Calculations on Bi₂AsS₂ (space group C2/m) with r2SCAN+rVV10 yield a density of 7.19 g/cm³, an energy above competing phases of 15 meV/atom and a cohesive energy of 3.16 eV/atom.

Calculations on KLi₂Pt₆Al₁₂ (space group R3̄m) with DFT-r2SCAN yield a volume of 17.8 Å³ per atom.

With DFT-r2SCAN, we obtain for the (011̄2) face of LaGe₃ (space group R3̄m) a surface energy of 0.63 J/m².

With r2SCAN+rVV10, we obtain for Cs₂GeSe₃ (space group C2/m) a density of 4.31 g/cm³, an energy above competing phases of -33 meV/atom and a cohesive energy of 3.36 eV/atom. When Cs2GeSe3 (monoclinic) is measured, the density is 4.248 g/cm³ (X-ray density).

With DFT-r2SCAN, we obtain for Ru₈Al₃Ge₄Si₃ (space group R3̄m) an energy of formation of -0.42 eV per atom.

With DFT-r2SCAN, we obtain for the (210) face of Pt₂Be₂Zn (space group P4/mbm) an adsorption energy of whole CH4 in r2SCAN of -0.09 eV.

Calculations on Sc₄ZrN₄ (space group R3̄m) with DFT-r2SCAN yield an energy of formation of -1.90 eV per atom.

With r2SCAN+U, we obtain for La₂Cu₂O₅ (space group Pbam) a shear modulus of 59 GPa and a Young's modulus of 154 GPa.

Calculations on Ti5Hg3B4CN (space group P3m1) (no spin) with DFT-r2SCAN yield a volume of 12.5 Å³ per atom.

With DFT-r2SCAN, we obtain for LaSn (space group Cmcm) a shear modulus of 34 GPa and a Young's modulus of 85 GPa.

Calculations on Ca2Hf3C3O2 (space group I4/mmm) with DFT-r2SCAN yield an energy of formation of -1.83 eV per atom.

With DFT-r2SCAN, we obtain for the (3-1-24) surface of NaSc6Hf7N14 (space group R-3) a surface energy of 1.48 J/m².